First-principles data

DFT (r2SCAN) gives K$_3$O$_9$Os$_2$Y in P$\bar{3}$m1, no. 164 a plasma energy ħω_p of 2.73 eV, a Fermi velocity v$_F$ (rms) of 3.66 ×10⁵ m/s, a ρλ of 24.8 ×10⁻¹⁶ Ω m², a lowest plasma frequency ω$_p$ of 1.04 eV, a largest intraband plasma frequency of 3.26 eV and a resistivity–mean free path product along the best axis of 17.4 ×10⁻¹⁶ Ω m². DFT (r2SCAN) predicts that trimanganese carbide (Mn$_3$C) in P6$_3$22, no. 182 has a plasma energy ħω_p of 1.89 eV, a Fermi velocity v$_F$ (rms) of 1.48 ×10⁵ m/s, a ρλ of 22.1 ×10⁻¹⁶ Ω m², a lowest plasma frequency ω$_p$ of 1.78 eV, a largest intraband plasma frequency of 2.11 eV and a resistivity–mean free path product along the best axis of 18.0 ×10⁻¹⁶ Ω m².